c-silicon, substitutional germanium impurity paired with a substitutional selenium impurity (Ge_Si–Se_Si), charge +1, spin 1/2, about C3v symmetry, nucleus: Si with 4 Si at 2.36 Å, 8.13 Å from the atom with the most spin, mean of 6 alike | HSE06 (remark: probably depends on the cell's size) | integrated spin magnetization in the atom's Voronoi volume 0.005 electrons | s contribution to the site's PAW-sphere spin magnetisation 0.001 electrons | p-projected spin magnetization within the atom's PAW sphere 0.001 electrons
monoclinic gallium oxide, hafnium substitutional on gallium paired with a lithium substitutional on gallium (Hf_Ga–Li_Ga), charge +1, spin 1, on the Ga site with 4 O at a mean 1.84 Å and the Ga site with 6 O at a mean 2.00 Å, about C1 symmetry, nucleus: Ga with 4 O at 1.82 to 1.89 Å, 3.55 Å from the atom with the most spin | DD-PBE0 on HSE06 geometries | integrated spin magnetization in the atom's Voronoi volume -0.006 electrons
cubic gallium arsenide, oxygen substitutional on arsenic paired with a silicon substitutional on arsenic (O_As–Si_As), charge -1, spin 1/2, about C1 symmetry, nucleus: Ga with 4 As at 2.44 to 2.46 Å, 4.03 Å from the atom with the most spin | PBEsol on HSE06 geometries (remark: this charge is never the stable one) | integrated spin magnetization in the atom's Voronoi volume 0.024 electrons
monoclinic ZrO2 (space group P21/c), Te on O's site, charge +1, spin 1/2, on the O site with 3 Zr at a mean 2.09 Å, about C1 symmetry, nucleus: Zr with 6 O at 2.04 to 2.31 Å and 1 Te at 2.71 Å, 2.71 Å from the atom with the most spin | HSE06 (remark: this charge is never the stable one) | integrated spin magnetization in the atom's Voronoi volume 0.126 electrons | s contribution to the site's PAW-sphere spin magnetisation 0.017 electrons | p-projected spin magnetization within the atom's PAW sphere 0.007 electrons | integrated d spin density inside the atomic PAW sphere 0.061 electrons | f component of the site's PAW-sphere spin magnetisation 0.001 electrons